InGaZnO₄ with an amorphous structure, O atom (bonded to 2 Ga and 2 Zn; 2.82 Å from the defect) at interstitial H (charge +1; as a hydroxyl; nearest metals Ga at 2.5 Å, Zn at 2.5 Å, Zn at 2.7 Å, Ga at 2.7 Å and Ga at 2.8 Å) / r2SCAN meta-GGA (remark: such values missed their lab check; a learned potential made the glass; includes a lasting rearrangement of the glass) / C_Q(¹⁷O): 4.30 MHz / EFG asymmetry parameter η: 0.48